DFT results

With HSE06 on r2SCAN geometries, we obtain for Ni_i at the As-terminated core of the 90° Shockley partial in AsGa (F-43m) (Burgers vector 1/6⟨112⟩, line along ⟨110⟩, glide plane (111), core structure: glide set, with the double-period reconstruction, one defect per 16.0 Å of line) (remark: the same calculation in r2SCAN missed its lab check in Si; includes the potential of a charged line, which depends on the cell) a binding energy to the dislocation (positive if they attract, Fermi level at mid-gap, charge -1 at the core and 0 in the bulk) of 1.07 eV.
With ωB97X-D3(BJ), we obtain for the transition state of the gas-phase reaction Mo(MeCp)(CO)(NO) + B(OH)(OSiH3)2 → MoH(OB(OSiH3)2)(MeCp)(CO)(NO) (singlet path; second reactant: a molecular model of boron's hydroxyl; surface modeled: silica) a H-O distance (breaking bond) of 1.38 Å, a H-O Mayer bond order (breaking bond) of 0.27, a Mo-H distance (forming bond) of 1.74 Å, a Mo-H Mayer bond order (forming bond) of 0.47, a Mo-O distance (forming bond) of 2.16 Å and a Mo-O Mayer bond order (forming bond) of 0.36.
Calculations on arsenic replacing carbon in 4H-CSi (P63mc) (at the 2b Wyckoff position, CN = 4 (Si), d_avg = 1.88 Å, growth conditions most favourable for incorporation, Δμ(As) = -0.09 eV, Δμ(C) = -0.43 eV, zero = pure element) with r2SCAN with HSE06 band edges + a hydrogenic model with r2SCAN's band mass (remark: not converged with the cell's size; not checked against measurements) yield a formation energy with Fermi level at valence band top (charge 0) of 4.34 eV.
With r2SCAN, we obtain for an O atom (bonded to 2 In and 2 Zn; 3.08 Å from the defect) at interstitial H (charge -1; as a hydroxyl; nearest metals Ga at 2.2 Å, Zn at 2.3 Å, Ga at 2.7 Å, Ga at 2.7 Å and In at 3.0 Å) in amorphous InGaZnO4 (remark: not checked against measurements; a learned potential made the glass; metals trap two of the electrons, and in HSE06 such forms are almost never as stable as charge +1; without the cell's charged background, about 0.2 eV higher per unit of positive charge; with the core hole its sign may differ) an initial-state O 1s binding-energy shift (relative to its element's mean in the defect-free film) of 0.50 eV and an initial-state O 1s binding-energy shift (relative to the same atom without the defect) of 0.05 eV.
With BEEF-vdW on rev-vdW-DF2 geometries, we obtain for an ordered monolayer of the thiol C10H5F17S (R-SH → RS* + H*, R = 1H,1H,2H,2H-perfluorodecyl, H* on a surface anion) on bare m-HfO2(001) surface (molecules packed at 2.53 per nm², 2 to a cell) (remark: not checked against measurements) a reaction energy per molecule (from the uncoated surface and the gas, negative if favourable) of -1.99 eV.
Calculations on the etch step (*O)3SiCl + H2O(g) → (*O)2SiCl(OH) + *OH (H2O breaking the Si-O back bond) on α-cristobalite SiO2(101) with 4.9 single silanols per nm² (1.63 nm² cell) with HSE06-D3(BJ)//r2SCAN+rVV10 with a ωB97M-V cluster correction (remark: r2SCAN+rVV10 missed its lab check on barriers; a higher saddle may lie on the way) yield an activation barrier (from the adsorbed state) of 1.81 eV, a transition-state energy (relative to the separated reactants) of 1.19 eV and a reverse barrier of 1.19 eV.
Calculations on Co on Si's site in diamond cubic Si (Fd-3m) (neutral, 1 unpaired electron) with r2SCAN (remark: rough, as its electronic state depends on the k-points) yield a displacement of Co from the lattice site of 0.07 Å.
With r2SCAN with HSE06 band edges, we obtain for chromium replacing tantalum in B-O5Ta2 (C2/c) (remark: less sure for a partly filled d or f shell; the host's gap is unsure; this method missed its lab check) a transition level above valence band (+1/0) of 1.59 eV and a transition level below conduction band (+1/0) of 3.15 eV.